First-principles data

formula  symmetry  system  functional  result
AgTiHf  P4/nmm  -  optB88-vdW  density of states within about 0.2 eV of the Fermi energy 0.527 states/eV per atom
HgCd₂MgTe₄  P4̄2m  2 GPa  MACE-MPA-0 (machine-learned potential)  cell volume per atom 34.6 A^3/atom